Computed values

| Compound | System | Functional | Remark | Result |
|---|---|---|---|---|
| the aqueous cleavage of the Si-O bond of Si(OH)3-OSi(OH)3 (a cluster model of SiO2) by two HF | 3 further explicit waters, etchant at 1 mol/L, its parts already together, an alternative to the lowest path found, associative path | ωB97M-V/SMD//B3LYP-D4 | this method missed its lab check | ΔG‡ at 25 °C (maximum rise in G from the reactants or any prior minimum) 53.3 kJ mol⁻¹ |
| reaction Rh(hfac)(CO)2(g) + Zn(C2H5)2(g) → Rh(s) + Zn(C2H5)(hfac)(g) + 1/2 C2H4(g) + 1/2 C2H6(g) + 2 CO(g) | hfac: hexafluoroacetylacetonate | rev-vdW-DF2 | this method missed its lab check, putting depositions too far uphill | ΔE$_{rxn}$ (electronic) 0.47 eV; reaction free energy ΔG(T = 200 °C, p$_{i}$ = 1 bar for each gas) -1.01 eV; reaction free energy ΔG(T = 300 °C, p$_{i}$ = 1 bar for each gas) -1.30 eV; reaction free energy ΔG(T = 400 °C, p$_{i}$ = 1 bar for each gas) -1.58 eV |